Pd<sub>Si</sub> in alpha-Si<sub>3</sub>N<sub>4</sub> (#159) (6c site, 4-fold coordinated by nitrogen, average site–N distance 1.74 Å) was studied in DD-RSH-CAM, where its distance from the Pd atom to its nearest neighbour, N (charge -4) equals 2.06 Å and its displacement of the Pd atom from the lattice site (charge -4) equals 0.72 Å.